Formula; Space group; System; Functional; Remark; Result
alpha-quartz GeO2; P3_121; Y substitutional on Ge neighboring a P substitutional on Ge, charge +1, spin 1/2, about C1 symmetry, nucleus: Ge with 4 O at 1.74 Å, 4.42 Å from the atom with the most spin; HSE06; a lower, rearranged state exists; "CQ(⁷³Ge) 8.01 MHz; EFG asymmetry parameter η 0.60; integrated spin magnetization in the atom's Voronoi volume 0.000 electrons"
hexagonal La2O3; P-3m1; native O interstitial neighboring a Ge substitutional on La, charge 0, spin 1/2, about C1 symmetry, nucleus: Ge with 4 O at 1.76 to 1.78 Å, part of the defect, 3.1 Å from the atom with the most spin; r2SCAN on HSE06 geometries; this charge is never the stable one; "CQ(⁷³Ge) -10.6 MHz; integrated spin magnetization in the atom's Voronoi volume -0.003 electrons"
wurtzite AlN; P63mc; Ca on Al's site next to Ge on Al's site, charge +1, spin 1/2, about C1 symmetry, nucleus: Ge with 4 N at 1.81 to 1.88 Å, part of the defect, 5.25 Å from the atom with the most spin; r2SCAN on HSE06 geometries; -; "CQ(⁷³Ge) 18.4 MHz; integrated spin magnetization in the atom's Voronoi volume 0.000 electrons"
4H-SiC; P63mc; F on C's site next to Ge on Si's site, 4H polytype, charge 0, spin 1/2, on the hexagonal site of Si and the quasi-cubic site of C, about C1 symmetry, nucleus: Ge with 3 C at 1.95 to 2.06 Å, part of the defect, 3.53 Å from the atom with the most spin; r2SCAN on HSE06 geometries; -; "CQ(⁷³Ge) -24.9 MHz; integrated spin magnetization in the atom's Voronoi volume 0.006 electrons"
diamond (C); -; substitutional Ge neighboring substitutional Be, charge -1, spin 1/2, about C3v symmetry, nucleus: Ge with 3 C at 1.80 Å and 1 Be at 1.88 Å, part of the defect and with the most spin; PBEsol on HSE06 geometries; -; "CQ(⁷³Ge) 8.50 MHz; integrated spin magnetization in the atom's Voronoi volume 0.243 electrons"
HfSiO4; I4_1/amd; Ge substitutional on Hf, charge +1, spin 1/2, about C1 symmetry, nucleus: Ge with 6 O at 1.89 to 2.01 Å, part of the defect, 2.91 Å from the atom with the most spin; HSE06; the sign means little, as η is near 1; "CQ(⁷³Ge) -24.9 MHz; EFG asymmetry parameter η 0.91"
GaN; -; Li substitutional on Ga neighboring a Ge substitutional on Ga, charge +1, spin 1, about C1 symmetry, nucleus: Ge with 4 N at 1.83 to 1.90 Å, part of the defect, 3.87 Å from the atom with the most spin; HSE06; -; "CQ(⁷³Ge) 21.8 MHz; EFG asymmetry parameter η 0.39; integrated spin magnetization in the atom's Voronoi volume 0.000 electrons"